Compound, Case, Theory, Remark, ⁶⁹Ga isotropic hyperfine coupling [MHz], Axial hyperfine coupling constant b of ⁶⁹Ga (with A∥ = a + 2b) [MHz]
wurtzite gallium nitride, "Ge–N defect pair (Ge(Ga)–N(i)), charge +1, spin 1/2, about C1 symmetry, nucleus: Ga with 4 N at 1.93 to 1.95 Å, 4.54 Å from the atom with the most spin", r²SCAN on HSE06 geometries, the isotropic part lacks core polarization; in a test radical the isotropic part was over 25% off the all-electron value, 18.0, 2.70